DFT results

Q: What does DFT (PBEsol) give for TiSi2 [Fddd] (C54 structure, axes b < a < c, in biaxial tension in (001), equal strains in the plane, free along its normal) (remark: not checked against measurements)?
A: The first-peak true stress of the perfect crystal in biaxial tension is 22.5 GPa and the engineering strain at the ideal biaxial strength is 18 %.

Task: estimate the DFT (r2SCAN) result for an O atom (bonded to 2 In and 1 Zn; 2.83 Å from the defect) at an O vacancy holding one H (charge +1; as H on metal; the missing O was bonded to 2 In and 1 Ga; nearest metals In at 2.1 Å, In at 2.4 Å, Zn at 2.6 Å, Ga at 2.7 Å and Zn at 3.1 Å) in amorphous In-Ga-Zn-O (In:Ga:Zn = 2:1:1) (remark: such values missed their lab check; a learned potential made the glass; the sign means little, as η is near 1).
Answer: ¹⁷O quadrupole coupling C_Q (eQV_zz/h) -5.46 MHz and asymmetry parameter η of the electric field gradient tensor 0.95

Q: What does r2SCAN with semicore states give for a Zn atom (bonded to 4 O at 1.89 to 1.99 Å) in amorphous In-Ga-Zn-O (In:Ga:Zn = 2:1:2) (defect-free quenched configuration #4) (remark: such values missed their lab check; a learned potential made the glass)?
A: The QCC C_Q for Zn-67 is 21.8 MHz.

Task: estimate the DFT (r2SCAN) result for an O atom (bonded to 3 In and 1 Zn; 2.63 Å from the defect) at an O vacancy holding one H (charge +1; as H on metal; the missing O was bonded to 3 In and 1 Zn; nearest metals Zn at 1.8 Å, In at 2.2 Å, In at 2.3 Å, In at 2.5 Å and Zn at 3.0 Å) in amorphous InGaZnO4 (a-InGaZnO4) (remark: such values missed their lab check; a learned potential made the glass).
Answer: ¹⁷O quadrupole coupling C_Q (eQV_zz/h) 1.74 MHz and asymmetry parameter η of the electric field gradient tensor 0.05